First-principles data

| Formula | Space group | Theory | Remark | Mixing energy relative to BaSrHf2O6 and BaSrTi2O6 in the I-42m structure [meV atom⁻¹] |
|---|---|---|---|---|
| BaSrHfTiO6 | I-4 | PBE | doubtful: the cell and its end members may not have kept one structure | 5.858 |